Computed values

crystal	theory	remark	result
individual Al adatom at the Rh(111) B-step with triangular microfacets	transition-state theory on r2SCAN+rVV10 with PBEsol's prefactor	this method missed its lab check on barriers; the slab's magnetism may be an artefact	per-path rate constant for adatom hopping on the terrace at 25 °C 1.1e+09 s⁻¹; per-path rate constant for adatom hopping on the terrace at 100 °C 5.9e+09 s⁻¹; per-path rate constant for adatom hopping on the terrace at 250 °C 3.8e+10 s⁻¹; per-path rate constant for adatom hopping on the terrace at 400 °C 1.1e+11 s⁻¹
Sn monomer at an A step (square microfacet) on Ag(111)	transition-state theory on PBEsol with r2SCAN+rVV10's prefactor	the same calculation in r2SCAN+rVV10 missed its lab check on barriers; only a scale, as the barrier is under 3 kT	per-path rate constant for adatom hopping on the terrace at 25 °C 1.2e+11 s⁻¹; per-path rate constant for adatom hopping on the terrace at 100 °C 2e+11 s⁻¹; per-path rate constant for adatom hopping on the terrace at 250 °C 3.6e+11 s⁻¹; per-path rate constant for adatom hopping on the terrace at 400 °C 4.9e+11 s⁻¹
Mn monomer at an A step (square microfacet) on Zn(0001)	transition-state theory on PBEsol with r2SCAN+rVV10's prefactor	the same calculation in r2SCAN+rVV10 missed its lab check on barriers; the adatom is metastable, as it's lower once it enters or rearranges the surface; the prefactor is assumed, and may be tenfold off; only a scale, as the barrier is under 3 kT	per-path rate constant for adatom hopping on the terrace at 400 °C 1.6e+11 s⁻¹
Mg monomer at an A step (square microfacet) on Cu(111)	transition-state theory on PBEsol with r2SCAN+rVV10's prefactor	the same calculation in r2SCAN+rVV10 missed its lab check on barriers; only a scale, as the barrier is under 3 kT	per-path rate constant for adatom hopping on the terrace at 25 °C 7e+11 s⁻¹; per-path rate constant for adatom hopping on the terrace at 100 °C 8.6e+11 s⁻¹; per-path rate constant for adatom hopping on the terrace at 250 °C 1.1e+12 s⁻¹; per-path rate constant for adatom hopping on the terrace at 400 °C 1.2e+12 s⁻¹
single rhodium adatom at a close-packed step of Pt(100)	transition-state theory on PBEsol with r2SCAN+rVV10's prefactor	the same calculation in r2SCAN+rVV10 missed its lab check on barriers; functionals disagree on its spin	per-path rate constant for adatom hopping on the terrace at 25 °C 2.1e-08 s⁻¹; per-path rate constant for adatom hopping on the terrace at 100 °C 0.00024 s⁻¹; per-path rate constant for adatom hopping on the terrace at 250 °C 9.9 s⁻¹; per-path rate constant for adatom hopping on the terrace at 400 °C 3600 s⁻¹
single Al adatom at an W-substituted B-type step of Al(111), with every second edge atom replaced by W	transition-state theory on RPBE with r2SCAN+rVV10's prefactor	the same calculation in r2SCAN+rVV10 missed its lab check on barriers; the added element's arrangement is assumed; only a scale, as the barrier is under 3 kT	per-path rate constant for adatom hopping on the terrace at 25 °C 1.8e+12 s⁻¹; per-path rate constant for adatom hopping on the terrace at 100 °C 1.9e+12 s⁻¹; per-path rate constant for adatom hopping on the terrace at 250 °C 2e+12 s⁻¹; per-path rate constant for adatom hopping on the terrace at 400 °C 2e+12 s⁻¹
individual Cr adatom at the Ir(111) B-step with triangular microfacets	transition-state theory on r2SCAN+rVV10	this method missed its lab check on barriers; the search for paths was incomplete; a saddle lies slightly off the traced path	per-path rate constant for adatom hopping on the terrace at 25 °C 4.3e+09 s⁻¹; per-path rate constant for adatom hopping on the terrace at 100 °C 1.5e+10 s⁻¹; per-path rate constant for adatom hopping on the terrace at 250 °C 6.5e+10 s⁻¹
Hf monomer at an A step (square microfacet) on Pd(111)	transition-state theory on PBEsol	the same calculation in r2SCAN+rVV10 missed its lab check on barriers; the adatom is metastable, as it's lower once it enters or rearranges the surface; only a scale, as the barrier is under 3 kT	per-path rate constant for adatom hopping on the terrace at 100 °C 1.4e+11 s⁻¹; per-path rate constant for adatom hopping on the terrace at 250 °C 3.1e+11 s⁻¹; per-path rate constant for adatom hopping on the terrace at 400 °C 4.8e+11 s⁻¹